[HSE06] cubic ordered Mg0.75Cd0.25Te (P-43m), F at an interstitial site (F_{i}), atomically ordered alloy: nearest-neighbour F–Mg distance, charge state +1 = 1.91 angstrom, nearest-neighbour F–Mg distance, charge state -1 = 2.05 angstrom